Calculated properties

LAK on r2SCAN geometries run on amorphous InZnO_x (In/Zn = 1/1), Zn atom (neighbours O at 1.93, 1.94, 2.05 and 2.05 Å; H at 1.87 Å; nearest metal Zn at 2.85 Å; 1.87 Å from the defect) at interstitial H (charge 0; as H on metal; nearest metals Zn at 1.7 Å, Zn at 1.9 Å, Zn at 2.5 Å, Zn at 3.1 Å and Zn at 3.1 Å) (remark: a learned potential made the glass; the structure isn't a minimum in HSE06; this form is never the stable one in HSE06) finished: integrated s spin density within the atom's PAW sphere = -0.009 electrons, p spin population ρ_p inside the atom's PAW sphere = -0.002 electrons, local d spin magnetization in the PAW sphere = 0.055 electrons
r2SCAN run on amorphous GaZnO_x (Ga/Zn = 2/1), Ga atom (neighbours O at 1.81, 1.84, 1.86 and 1.86 Å; nearest metal Zn at 3.12 Å; 4.67 Å from the defect) at an O vacancy (charge +1; the missing O was bonded to 2 Ga and 1 Zn; nearest metals Zn at 1.6 Å, Ga at 1.7 Å, Ga at 3.1 Å, Ga at 3.3 Å and Ga at 3.3 Å) (remark: a learned potential made the glass; this form is never the stable one in HSE06) finished: integrated s spin density within the atom's PAW sphere = 0.002 electrons, p spin population ρ_p inside the atom's PAW sphere = 0.002 electrons, local d spin magnetization in the PAW sphere = 0.001 electrons
r2SCAN run on amorphous In-Ga-Zn oxide (In:Ga:Zn = 1:1:4), O atom (neighbours Zn at 1.90 Å (which has 4 O), Zn at 2.05 Å (5 O), In at 2.11 Å (5 O); 2.38 Å from the defect) at interstitial H (charge 0; as H on metal; nearest metals Zn at 1.8 Å, Zn at 1.8 Å, Ga at 3.1 Å, In at 3.1 Å and Zn at 3.2 Å) (remark: a learned potential made the glass; the structure isn't a minimum in HSE06; this form is never the stable one in HSE06) finished: integrated s spin density within the atom's PAW sphere = 0.005 electrons, p spin population ρ_p inside the atom's PAW sphere = 0.159 electrons
HSE06 on r2SCAN geometries run on amorphous 1:4:1 indium-gallium-zinc oxide, O atom (neighbours Ga at 1.83 Å (which has 4 O), Zn at 1.97 Å (6 O), In at 2.08 Å (4 O); 3.33 Å from the defect) at an O vacancy (charge +1; the missing O was bonded to 1 In, 1 Ga and 1 Zn; nearest metals In at 2.0 Å, Ga at 2.1 Å, Zn at 2.2 Å, Ga at 3.3 Å and Ga at 3.7 Å) (remark: a learned potential made the glass; this form is never the stable one in HSE06) finished: integrated s spin density within the atom's PAW sphere = 0.005 electrons, p spin population ρ_p inside the atom's PAW sphere = 0.045 electrons
HSE06 on r2SCAN geometries run on amorphous In-Ga-Zn oxide (In:Ga:Zn = 1:3:2), H atom (neighbours Zn at 1.65 Å (which has 3 O), In at 2.16 Å (4 O); nearest O at 2.81 and 2.87 Å) at an O vacancy holding one H (charge 0; as H on metal; the missing O was bonded to 1 In, 1 Ga and 1 Zn; nearest metals Zn at 1.9 Å, In at 2.2 Å, Ga at 2.9 Å, Zn at 3.3 Å and Zn at 3.7 Å) (remark: a learned potential made the glass; this form is never the stable one in HSE06) finished: integrated s spin density within the atom's PAW sphere = 0.024 electrons
HSE06 on r2SCAN geometries run on glassy InGaZnO4, Ga atom (neighbours O at 1.85, 1.87 and 1.92 Å; nearest metal Zn at 3.12 Å; 1.91 Å from the defect) with the most spin in its sphere at an O vacancy holding one H (charge 0; as H on metal; the missing O was bonded to 2 Ga and 1 Zn; nearest metals Zn at 1.8 Å, Ga at 1.9 Å, Ga at 1.9 Å, Zn at 3.2 Å and In at 3.3 Å) (remark: a learned potential made the glass; it may ionize in a larger cell; this form is never the stable one in HSE06) finished: integrated s spin density within the atom's PAW sphere = 0.169 electrons, p spin population ρ_p inside the atom's PAW sphere = 0.125 electrons, local d spin magnetization in the PAW sphere = 0.004 electrons
LAK on r2SCAN geometries run on amorphous InZnO_x (In/Zn = 5/1), Zn atom (neighbours O at 1.93, 1.97, 2.00 and 2.13 Å; nearest metal Zn at 3.00 Å; 4.0 Å from the defect) at interstitial H (charge 0; as H on metal; nearest metals Zn at 1.7 Å, In at 2.1 Å, In at 3.0 Å, In at 3.1 Å and In at 3.2 Å) (remark: a learned potential made the glass; the structure isn't a minimum in HSE06; this form is never the stable one in HSE06) finished: integrated s spin density within the atom's PAW sphere = -0.002 electrons, p spin population ρ_p inside the atom's PAW sphere = 0.004 electrons, local d spin magnetization in the PAW sphere = 0.018 electrons
r2SCAN run on amorphous 1:3:6 indium-gallium-zinc oxide, O atom (neighbours Ga at 1.86 Å (which has 4 O), Ga at 1.91 Å (3 O), Zn at 1.92 Å (4 O); 3.08 Å from the defect) at an O vacancy holding one H (charge 0; as H on metal; the missing O was bonded to 1 Ga and 3 Zn; nearest metals Ga at 1.8 Å, Zn at 1.9 Å, Zn at 2.4 Å, Zn at 2.7 Å and Ga at 2.9 Å) (remark: a learned potential made the glass; it may ionize in a larger cell; this form is never the stable one in HSE06) finished: integrated s spin density within the atom's PAW sphere = 0.013 electrons, p spin population ρ_p inside the atom's PAW sphere = 0.064 electrons